DFT results

[r2SCAN+rVV10] SiMe2Cl2 adsorbed on bare TiN(100), coverage 0.86 per nm², intact (remark: partly dissociated, with a bond stretched by over 18%; at best metastable, as a reacted form is lower in r2SCAN+rVV10): shortest adsorbate–surface Cl–Ti distance = 2.51 angstrom, shortest adsorbate–surface Si–N distance = 1.75 angstrom, largest change in Si-Cl bond length on adsorption = 0.371 angstrom, largest change in Si-C bond length on adsorption = 0.034 angstrom